Calculated properties

CsZnScTe₃ (space group Cmcm, #63) / r2SCAN+rVV10 / n-type DOS effective mass 2.0 m0 / NC (300 K) 7.1e+19 per cm³ / energy separation between the two lowest conduction bands 0.04 eV / hole effective mass mh* 0.39 m0 / hole DOS effective mass 0.66 m0 / effective density of states at the valence band edge at 300 K 1.4e+19 per cm³
potassium silver trifluoride (KAgF₃) (space group Pnma, #62) / r2SCAN meta-GGA / n-type DOS effective mass 5.2 m0 / NC (300 K) 3e+20 per cm³ / energy distance to the next-lowest conduction band with the same spin orientation 0.00 eV / hole effective mass mh* 1.4 m0 / hole DOS effective mass 2.5 m0 / effective density of states at the valence band edge at 300 K 9.8e+19 per cm³
Cs3AlGe2O7 (space group C2/c) / r2SCAN meta-GGA / n-type DOS effective mass 0.43 m0 / NC (300 K) 7e+18 per cm³ / energy separation between the two lowest conduction bands 1.54 eV / hole effective mass mh* 19 m0 / hole DOS effective mass 17 m0 / effective density of states at the valence band edge at 300 K 1.8e+21 per cm³
RbNa₆SbO₆ (space group R3̄m, #166) / r2SCAN meta-GGA / n-type DOS effective mass 0.35 m0 / NC (300 K) 5.3e+18 per cm³ / energy separation between the two lowest conduction bands 3.56 eV / hole effective mass mh* 8.9 m0 / hole DOS effective mass 7.2 m0 / effective density of states at the valence band edge at 300 K 4.9e+20 per cm³
LaAlH₆ (space group R3̄m, #166) / r2SCAN meta-GGA / n-type DOS effective mass 0.59 m0 / NC (300 K) 1.1e+19 per cm³ / energy separation between the two lowest conduction bands 0.82 eV / hole effective mass mh* 0.94 m0 / hole DOS effective mass 2.5 m0 / effective density of states at the valence band edge at 300 K 1e+20 per cm³
SrAgSb (space group P63/mmc) / r2SCAN+rVV10 / n-type DOS effective mass 1.0 m0 / NC (300 K) 2.5e+19 per cm³ / energy separation between the two lowest conduction bands 0.38 eV / hole effective mass mh* 0.15 m0 / hole DOS effective mass 0.28 m0 / effective density of states at the valence band edge at 300 K 3.8e+18 per cm³
Na₃Ca₂RhO₆ (space group C2/m, #12) / r2SCAN meta-GGA / n-type DOS effective mass 18 m0 / NC (300 K) 2e+21 per cm³ / energy distance to the next-lowest conduction band with the same spin orientation 0.00 eV / hole effective mass mh* 12 m0 / hole DOS effective mass 18 m0 / effective density of states at the valence band edge at 300 K 1.9e+21 per cm³
pyridine iodine monochloride (C₅H₅NICl) (space group P1̄, #2) / r2SCAN+rVV10 / n-type DOS effective mass 4.5 m0 / NC (300 K) 2.4e+20 per cm³ / energy separation between the two lowest conduction bands 0.14 eV / hole effective mass mh* 7.1 m0 / hole DOS effective mass 6.4 m0 / effective density of states at the valence band edge at 300 K 4e+20 per cm³